Calculated properties

PBEsol on r2SCAN geometries predicts that Al on Sc's site at the superlattice intrinsic stacking fault on (111) in Al3Sc [Pm-3m] (with a shift of 1/3[-1-12]) (remark: not checked against measurements) has a ΔE_seg (site adjacent to the fault plane, nearest position, negative = segregation favored) of -0.370 eV.
r2SCAN+rVV10 predicts that HfCl4 adsorbed on a full inhibitor layer of aniline (bound by aniline → C6H6N* + H*; 4.5 per nm²) on bare C54-TiSi2(001) (1.57 nm² cell) (remark: the slab has a lower form) has a d(Hf_mol···C_inh), shortest of 2.86 Å, a precursor Hf height above the top non-hydrogen atom of the undisturbed layer of 2.4 Å and a net QTAIM (Bader) charge of the adsorbed species of -0.07 e.
optB88-vdW//r2SCAN+rVV10 gives the reaction [C5H7O2]* + Hf(NMe2)4 → NMe2* + [C5H7O2]Hf(NMe2)3* (Hf(NMe2)4 = tetrakis(dimethylamido)hafnium) at a full inhibitor layer of acetylacetone (enol) (bound by Hacac → C5H7O2* + ½ H2; 3.3 per nm²) on bare Mo(110) (1.54 nm² cell) (remark: not checked against measurements) a reaction energy to the adsorbed products, relative to the separated reactants of 0.87 eV.
rev-vdW-DF2 gives an ordered monolayer of the sulfonic acid C18H38O3S (R-SO3H → RSO3* + ½ H2, R = octadecyl) on unmodified copper (100) (5.26 molecules per nm², 2 per cell) a number of gauche defects in the tails of 0 per cell, an average number of bonds anchoring the adsorbate to the surface of 3 per molecule and a mean bond length between adsorbate O and surface Cu of 2.09 Å.
transition-state theory on rev-vdW-DF2//r2SCAN+rVV10 predicts that the reaction O-[C3H9Si]* + AlMe3 → O-AlMe2* + [C3H9Si]Me (AlMe3 = trimethylaluminium) at a full inhibitor layer of (dimethylamino)trimethylsilane (bound by SiMe3(NMe2) + H* → SiC3H9* + C2H7N; 2.7 per nm²), less one molecule per cell, on a-Al2O3 (7.2 OH/nm²) (1.11 nm² cell, gas at 10 Pa) (remark: not checked against measurements; from a constrained structure, not a true saddle; one patch of a glass that a learned potential made; the slab has a lower form; with estimated vibrations) has a log10 of the net rate per site in s⁻¹ at 150 °C, ignoring competing reactions of -11.4, a log10 of the net rate per site in s⁻¹ at 250 °C, ignoring competing reactions of -6.9 and a log10 of the net rate per site in s⁻¹ at 350 °C, ignoring competing reactions of -5.6.
rev-vdW-DF2 predicts that the band of the Hf-F stretch of F bonded to two Hf (mixed with the skeletal bend at Hf bonded to four F and three O; 2 modes per cell) on non-crystalline HfO2 with fluorine at an areal density of 6.7 atoms/nm² (1.2 nm² cell) (remark: such values missed their lab check in r2SCAN+rVV10; one small patch, and a learned potential made the glass; less sure, as it couples to atoms that were held) has a mean harmonic wavenumber weighted by IR intensity of 450 1/cm.
transition-state theory on optB88-vdW//r2SCAN+rVV10 gives bis(ethylcyclopentadienyl)ruthenium adsorbed on a full inhibitor layer of butylphosphonic acid (bound by BuPO3H2 + OH* → PC4H10O3* + H2O; 0.7 per nm²) on methylated amorphous SiO2 (a model of SiOCH), with 2.8 Si-CH3 and 1.4 OH per nm² (1.45 nm² cell) (remark: not checked against measurements; one patch of a glass that a learned potential made; the slab may have a lower form; with estimated vibrations) an Arrhenius Ea for molecular desorption at 250 °C of 1.05 eV, a log10 of the molecular desorption rate constant in s⁻¹ at 150 °C of 5.7, a log10 of the molecular desorption rate constant in s⁻¹ at 250 °C of 8.1 and a log10 of the molecular desorption rate constant in s⁻¹ at 350 °C of 9.7.
r2SCAN+rVV10 predicts that a surface O atom (bonded to 2 Ga, and to In of the adsorbate; 0.4 Å below the adsorbate-free surface's top heavy atom) beside intact adsorbed InEt3 on bare amorphous InGaZnO4 (coverage 0.86 per nm²) (remark: one small patch, and a learned potential made the glass; at best metastable, as a reacted form is lower) has an O-Ga bond length (min) of 1.85 Å, a longest O–Ga bond length of 1.88 Å and an interatomic distance of the O-In bond (substrate to adsorbate) of 2.25 Å.
HSE06-D3(BJ)//r2SCAN+rVV10 gives the reaction AsH3(g) → AsH2* + H* (dissociative adsorption) at two bonded surface atoms (bare Ge and bare Ge) on otherwise H-passivated Ge(110) surface (1.36 nm² cell) (remark: r2SCAN+rVV10 missed its lab check on barriers) an activation energy from the adsorbed state of 0.75 eV, an apparent activation energy (TS relative to the separated reactants) of -0.10 eV and a backward reaction barrier of 1.87 eV.
rev-vdW-DF2 with spin-orbit coupling predicts that a pair of identically oriented InSe monolayers stacked as AbbA BccB (at -1% biaxial strain, sites lettered from the bottom, anions in capitals) (remark: not checked against measurements) has a V_top − V_bottom (mean electrostatic potential at each layer's atoms) of -13.7 mV.
DFT-HSE06 gives a substitutional Mg dopant (MgSi) in Si (silicon) (in its lowest form at each charge) a ΔE^f (q = 0, hydrostatic, ΔV/V0 = -1.5%) of 107 meV, a ΔE^f (q = 0, hydrostatic, ΔV/V0 = +1.5%) of -108 meV, a formation energy shift for q = 0 under -2% in-plane biaxial strain on (001), energetically preferred orientation of 53 meV, a formation energy shift for q = 0 under +2% in-plane biaxial strain on (001), energetically preferred orientation of -264 meV, a change in defect formation energy at -1% strain under uniaxial stress along [110] for charge state 0, most favorable orientation of 10 meV and a change in defect formation energy at +1% strain under uniaxial stress along [110] for charge state 0, most favorable orientation of -94 meV.
r2SCAN + spin-orbit coupling gives V3GeC [Cmcm] (r2SCAN structure, axes a < c < b) a (ρ₀λ)_a, constant mean free path of 22.6 ×10⁻¹⁶ Ω m², a ρ₀λ product along b (constant mean free path approximation) of 20.0 ×10⁻¹⁶ Ω m², a ρλ along the c axis at constant λ of 9.89 ×10⁻¹⁶ Ω m² and a resistivity-mean free path product ρλ in the constant-λ approximation (from the orientationally averaged conductivity) of 15.4 ×10⁻¹⁶ Ω m².
r2SCAN + T-matrix predicts that a vacancy on As's site in zinc-blende InAs [F-43m] (charge +1) (remark: not checked against measurements; the defect's scattering is probably a little low; a weak resonance can come from the cell's size; the host's gap nearly or wholly closes in this functional; a lower structure may have been missed; this charge state may not be the stable one) has a frequency of resonant phonon scattering of 2.4 THz.
LAK on r2SCAN geometries gives an O atom (bonded to 3 In and 1 Ga at 1.85 to 2.35 Å) in amorphous indium gallium oxide with an atomic In:Ga ratio of 3:1 (defect-free, quenched sample 1) (remark: such values missed their lab check; a learned potential made the glass) a nuclear quadrupole coupling constant C_Q of ¹⁷O of -3.07 MHz.
DFT-r2SCAN gives Ge (Fd-3m) doped with 0.781 at.% substitutional In (3.4×10²⁰ cm⁻³) (periodic array of neutral dopants, at the undoped r2SCAN lattice) an average relative lattice constant change expected on relaxing the supercell of 0.127 % and a dopant lattice expansion coefficient β = (Δa/a)/N of 3.71 Å3.
r2SCAN+rVV10 gives SiH3(NMe2) adsorbed on Ru(0001), with a quarter layer of O in hcp hollows (2×2) (coverage 0.99 per nm², intact) (remark: at best metastable, as a reacted form is lower in r2SCAN+rVV10) a surface preparation energy (distortion to the adsorption geometry) of 0.14 eV, an adsorbate contribution to the deformation energy of 0.28 eV, an E_int between the deformed adsorbate and surface of -1.72 eV and a nonlocal dispersion component of E_ads of -0.59 eV.
r2SCAN on r2SCAN+rVV10 geometries predicts that a surface Ru atom (bonded to 6 Al and 4 Ru, and to 2 Cl of the adsorbate; 0.2 Å above the adsorbate-free surface's top heavy atom) beside reacted SnCl4 (split into Cl2Sn (on Ru) and 2 × Cl (on Al and Ru)) on bare RuAl(110) (coverage 1.00 per nm²) (remark: other products may be lower) has an atoms-in-molecules (AIM) charge on Ru in the ground state of -1.17 e and a Ru Bader charge (core-hole state, incl. hole charge) of -1.09 e.
r2SCAN on r2SCAN+rVV10 geometries predicts that an O atom (bonded to N, and to Ti of the surface) of intact adsorbed NO on (111)-oriented TiN with O on every N site of the next growth layer and H attached to one of every three such O atoms (coverage 1.08 per nm²) (remark: an idealized termination; a bond of the surface opens) has an atoms-in-molecules (AIM) charge on O in the ground state of -0.66 e, an O Bader charge (core-hole state, incl. hole charge) of -0.46 e and a Bader electrons gained by the adsorbate upon core-hole creation (overestimates the charge transfer) of 0.74.
HSE06-D3//r2SCAN+rVV10 gives Ti(NMe2)4 adsorbed on Si0.5Ge0.5(100)-(2×1), with one Cl on each dimer atom (coverage 0.82 per nm², intact) (remark: not checked against measurements; the gap nearly closes, so it's sensitive to the cell and method; one random arrangement of the alloy; at best metastable, as a reacted form is lower in r2SCAN+rVV10) a ΔE_ads (negative means binding) of -0.64 eV.
r2SCAN-D4//ωB97X-D3(BJ) predicts that the dissociative attachment of a free electron to GeH(OH)2 (gas phase, products Ge(OH)2⁻ and H) (remark: not checked against measurements) has a minimum energy thermochemically required for the reaction at 0 K of 1.02 eV.
RPBE//rev-vdW-DF2 gives the bond scission of adsorbed CH3C(CH3)O that gives CH3CCH3* and O* on tungsten (110) (remark: not checked against measurements) an energy of reaction with all species adsorbed separately of -1.09 eV.
DFT-HSE06 gives polar orthorhombic HfO2 whose cation sites are 6.25% Y and 3.12% Ti, with 1.56% of the O sites vacant to compensate (stress-free, one quasi-random Hf29Y2TiO63 cell, single domain, axis 1 the long one and 3 along the polarization as counted from fluorite) (remark: not checked against measurements) a C11 of 330 GPa, a C22 of 395 GPa, a C33 of 399 GPa, a C23 of 124 GPa, a C13 of 93 GPa and a C12 of 125 GPa.
r2SCAN+rVV10//rev-vdW-DF2 predicts that solid Zn(C8H14NO2)2 (C8H14NO2 has SMILES CCCN=C(C)C=C([O-])OC) (molecular crystal, space group P-1, 2 formula units per primitive cell) (remark: the same calculation in rev-vdW-DF2 missed its lab check on differences between like compounds) has a static sublimation energy without vibrational contributions of 155.3 kJ mol⁻¹ and an enthalpy of sublimation at 298 K of 151.6 kJ mol⁻¹.
r2SCAN+rVV10 predicts that COS adsorbed on the clean NiAl(110) surface (coverage 1.08 per nm², intact) (remark: at best metastable, as a reacted form is lower in r2SCAN+rVV10) has a length of the shortest adsorbate-to-surface S-Ni bond of 2.36 Å, a length of the shortest adsorbate-to-surface S-Al bond of 2.35 Å, a length of the shortest adsorbate-to-surface C-Ni bond of 1.89 Å, a length of the shortest adsorbate-to-surface O-Al bond of 1.86 Å, a largest S-C bond length change upon adsorption of 0.220 Å and a largest C-O bond length change upon adsorption of 0.142 Å.